First-principles data

At the HSE06 on r2SCAN geometries level, the (5,2) SF on the (0001) plane of hexagonal silicon carbide (SiC) (space group P63mc) (4H, Zhdanov sequence along the outward normal of the Si face) (remark: not checked against measurements) shows a fault energy per unit area of 6.8 mJ/m².